Simulation summary

formula; space group; system; theory; largest atomic shift in the host crystal [Å]
Au2Ag; I4/mmm; neutral B interstitial, 27-atom cell; r2SCAN; 0.138